| Crystal | Symmetry | System | Theory | Remark | Result |
|---|---|---|---|---|---|
| CoGeSiTi | Pmn2₁ | - | HSE06 | - | density of states within about 0.2 eV of the Fermi level 0.309 states/eV per atom |
| Al₃Zr₂(100) surface | Fdd2 | thickness t = 9.6 Å | HSE06 | - | density of states within about 0.2 eV of the Fermi level 0.509 states/eV per atom |
| BaBi₃Pt | Pmn2₁ | - | PBEsol | - | formation energy -0.51 eV per atom |
| NiC4N6 | P42/mnm | B substituting for C, 1 in 16 | PBEsol | - | computed widest gap near the Fermi level 0.670 eV; computed gap between filled and empty levels 0.220 eV |
| C₃Hf₂NV₂ | Pmmm | neutral interstitial hydrogen atom, 32-atom simulation cell, with respect to the elemental phases | PBEsol | - | formation energy 1.11 eV |
| Ru₇Si₆Zr₄ | Im3̄m | tantalum atom occupying a zirconium lattice site, 1 of 8 replaced | PBEsol | - | substitution energy 1.15 eV |
| Ta2Ni5 | Ibam | (010) surface, 10.9 Å film | r²SCAN | - | mean distance to the nearest neighbour 2.411 Å; distance between the film's outermost nuclei 10.16 Å; shortest distance between two atoms 2.369 Å |
| Co₂MnTa(110) surface | Fm3̄m | thickness t = 4.2 Å | HSE06 | - | computed band gap 0.00 eV |
| SSb₂Te₂ | R3̄m | two-dimensional crystal, 2-layer slab | TM | - | ionization energy 4.78 eV |
| CuSnTi₂ | P4/mmm | - | PBEsol | - | density of states within about 0.4 eV of the Fermi level 1.011 states/eV per atom |
| Au₂Zr | I4/mmm | - | r2SCAN+SOC | - | formation energy -0.67 eV per atom |
| Ca2Zn3 | Immm | (100) surface, 8.8 Å film | HSEsol | doubtful: it includes the strain energy of another functional's geometry | surface energy 0.89 J/m² |
| Na3LaCl6 | R-3 | - | r2SCAN+rVV10 | - | hole mass (harmonic mean over directions) 2.920 m_e |
| Cu₂MgPtSc₄ | R3̄m | - | WC | - | computed band gap 0.00 eV |
| InMg₂Rh₃ | P4/mmm | - | optB88-vdW | - | density of states within about 0.4 eV of the Fermi level 0.486 states/eV per atom |
| BrNaO₂(010) surface | P2₁/c | thickness t = 5.7 Å | WC | - | electron affinity 2.06 eV |
| BaCaGe₄Rh₆ | P6/mmm | - | MS-B86bl | - | formation energy -0.71 eV per atom |
| Ge₂Si₅ | I4̄m2 | tin atom occupying a germanium lattice site (site 2 of 2), x_Sn = 25% | GFN1-xTB (tight binding) | - | computed widest gap near the Fermi level 0.236 eV; computed gap between filled and empty levels 0.236 eV |
| InMgNi(010) surface | Pnma | thickness t = 6.4 Å | HSE03 | - | work function 3.85 eV |
| Co₂VZr₃ | Fmm2 | - | PET-OMat-S (machine-learned potential) | - | volume 16.9 Å³ per atom |
| CuGeZr(001) surface | Pnma | thickness t = 3.7 Å | r²SCAN | - | mean distance to the nearest neighbour 2.504 Å; distance between the film's outermost nuclei 2.274 Å; shortest distance between two atoms 2.390 Å |
| MoNbS₈W₂ | Pmm2 | - | MS1 | - | density of states within about 0.4 eV of the Fermi level 0.270 states/eV per atom |
| Au₃SrZn₂ | P6/mmm | lithium atom occupying a zinc lattice site, x_Li = 16.7% | r²SCAN | - | lattice constant a 5.818 Å; lattice constant c 4.101 Å; mean distance from the doped site to its 6 nearest neighbours 2.661 Å; change in volume per atom -0.291 % |
| Nb₈Rh(110) surface | I4/mmm | thickness t = 20.5 Å | PET-MAD-S 1.6 (machine-learned potential) | - | surface energy 2.57 J/m² |